## a free-standing (001) film of 6 cation layers cut from monoclinic (P21/c) HfO2, 2×1 cell, bare, doped with 2 Lu for Hf and 1 O vacancy per 53 Å² cell, dopants in the second cation layer
r2SCAN+rVV10 results
remark: not checked against measurements; includes a move of the O vacancy to the surface
⟨ECoN⟩ of Lu: 6.15
average bond length d_avg at the Lu site: 2.199 angstrom
average Bader charge of Lu: 2.10 e
minimum Lu–Lu separation: 3.33 angstrom
shortest Lu–vacancy distance d(Lu–V_O): 3.85 angstrom
mean bond-vector change far from the dopant atoms: 0.02 angstrom